DFT results

r²SCAN on r²SCAN+rVV10 geometries predicts that a surface W atom (bonded to 10 W, and to W and Cl of the adsorbate; level with the adsorbate-free surface's top heavy atom; one of 2 alike) beside reacted WCl5 (split into Cl3W (on W) and 2 × Cl (on W)) on clean (110) surface of tungsten (adsorbed at a surface density of 0.88 × 10¹⁴ per cm²) (remark: other products may be lower) has a Bader charge on W in the ground state of 0.09 e, a Bader charge of W with the core hole (hole charge included) of -0.52 e and a range of initial-state W 4f7/2 core-level shifts among like atoms (max − min) of 0.26 eV.